DFT results

Calculations on CsF$_2$(0 0 1) surface in I4/mmm (7.1-Å-thick slab) with DFT (r2SCAN) yield a work function of 7.3 eV. Calculations on CaCuO$_2$ in P4/mmm with hybrid DFT (HSE06) yield a calculated band gap of 0.0 eV. In experiments on it, the band gap is 1.5 eV. With DFT (r2SCAN), we obtain for MnCu$_3$In$_4$ in I4/mmm (remark: doubtful) a volume of 17 Å³/atom. Calculations on a neutral silicon-on-germanium antisite (Si$_\text{Ge}$) (site 5 of 7) in ordered Ge$_{1.75}$Si$_{0.25}$C in P3m1 (calculated in a cell of 36 atoms) with GFN1-xTB (tight binding) yield a density of states within about 0.4 eV of the Fermi level of 0.185 states/eV per atom. With HISS, we obtain for BaMg$_2$Bi$_2$ in I4/mmm an electron effective mass of 0.23 m_e. With DFT (PBEsol), we obtain for η-Ti$_3$N$_2$ a lowest optical phonon at the zone centre (negative if imaginary) of 139.7 cm⁻¹. Calculations on Ag substituting for Au (4-fold site) in La2IrAu3Al4 in C222 (1 in 9) with DFT (PBEsol) yield a density of states within about 0.4 eV of the Fermi level of 0.584 states/eV per atom. With DFT-LDA, we obtain for ordered Sr$_{2.5}$Ca$_{0.5}$Zn$_2$(1 1 0) surface in P4/mmm (10.9-Å-thick slab) a work function of 1.6 eV. With HSE03, we obtain for the (110) surface of TiNb2Mo3 in P4/mmm (6.7 Å film) a work function of 4.7 eV. Calculations on niobium at the zirconium position (Nb$_\text{Zr}$) in ZrPdAs in P31m (on 1 of 9 sublattice sites) with DFT (PBEsol) yield a density of states within about 0.4 eV of the Fermi level of 0.593 states/eV per atom. Calculations on platinum at the palladium position (Pt$_\text{Pd}$) (next to 2 Au and 10 Pd) in Pd$_7$Au in Fm$\bar{3}$m (on 1 of 28 sublattice sites) with PET-OMat-S (machine-learned potential) yield a substitution energy of 0.0 eV. Calculations on CuI$_2$Br(0 0 1) surface in P2$_1$/m (10.3-Å-thick slab) with hybrid DFT (HSE06) yield an electron affinity of 5.5 eV. Calculations on MgZnSSe(10$\bar{1}$0) surface in P6$_3$mc (6.9-Å-thick slab) with DFT (PBEsol) yield a surface energy of 0.5 J/m2. Calculations on a neutral scandium-on-iridium antisite (Sc$_\text{Ir}$) in Sc$_5$Ir$_3$ in P6$_3$/mcm (32-atom supercell, Sc-rich conditions) with MS-B86bl (remark: doubtful: it includes the strain energy of another functional's geometry) yield a formation energy of 1.3 eV. Calculations on Li2TiTeO6 in R3 with DFT (PBEsol) yield a hole mass (harmonic mean over directions) of 3.313 m_e. With MS1, we obtain for bromine at the fluorine position (Br$_\text{F}$) (site 3 of 6) in a sheet of Nb$_2$AgF$_{12}$ (on 1 of 24 sublattice sites) (remark: doubtful: it includes the strain energy of another functional's geometry) a substitution energy of 1.3 eV.